Computed values

O interstitial in an amorphous Ga-Zn mixed oxide (Ga:Zn = 1:1 by moles of metal) (charge -2, as an oxide ion, with O bonded to Ga at 1.85 Å, Ga at 1.89 Å, Ga at 1.91 Å) was studied in r2SCAN (remark: a learned potential made the glass), where its highest harmonic wavenumber of the defect's atoms, with the host held equals 712 cm-1 and its Bader charge of that O equals -1.31 e.